{"formula": "ScY4As5", "sg": "I4/m", "xc": "DFT (r2SCAN)", "formation energy [eV/atom]": -1.8}
{"formula": "LuNiGe2", "sg": "Cmcm", "xc": "DFT (r2SCAN)", "formation energy [eV/atom]": -0.6}
{"formula": "TlBr4", "sg": "C2/m", "xc": "r2SCAN+rVV10", "formation energy [eV/atom]": -0.4}
{"formula": "Rh5HfCa2Si2", "sg": "P4/mbm", "xc": "DFT (r2SCAN)", "formation energy [eV/atom]": -0.9}
{"formula": "Y2Ni4CuGe3", "sg": "P-4m2", "xc": "DFT (r2SCAN)", "formation energy [eV/atom]": -0.6}
{"formula": "Ni3Sc4Y2C3", "sg": "C2/c", "xc": "DFT (r2SCAN)", "formation energy [eV/atom]": -0.4}
{"formula": "Mn2Sb2O7", "sg": "Fd-3m", "xc": "r2SCAN+U", "formation energy [eV/atom]": -1.8}
{"formula": "Cr8Ta3Hf", "sg": "P3m1", "xc": "DFT (r2SCAN)", "formation energy [eV/atom]": 0.1}
{"formula": "VRb2Br6", "sg": "Immm", "xc": "r2SCAN+U+rVV10", "formation energy [eV/atom]": -1.4}
{"formula": "Pt7ScCa2Ge3", "sg": "I-4m2", "xc": "DFT (r2SCAN)", "formation energy [eV/atom]": -1.0}
{"formula": "Zn2K2O3", "sg": "P2_1/c", "xc": "DFT (r2SCAN)", "formation energy [eV/atom]": -1.5}
{"formula": "In3Ni3Y2La", "sg": "Amm2", "xc": "DFT (r2SCAN)", "formation energy [eV/atom]": -0.5}
{"formula": "Mg3Pd7", "sg": "C2/m", "xc": "DFT (r2SCAN)", "formation energy [eV/atom]": -0.5}
{"formula": "Co3PaB4O12", "sg": "C2", "xc": "r2SCAN+U", "formation energy [eV/atom]": -2.4}
{"formula": "CsKPdH2", "sg": "I4mm", "xc": "DFT (r2SCAN)", "formation energy [eV/atom]": -0.3}
{"formula": "In2ZnAg4", "sg": "C2/m", "xc": "DFT (r2SCAN)", "formation energy [eV/atom]": 0.0}